First-principles data

When the neutral $\mathrm{Nb_{W}}$ defect in Nb$_2$WSi$_6$ (C222) (36-atom cell) is calculated with HSE06, the density of states within about 0.4 eV of the Fermi level is 0.233 states/eV per atom.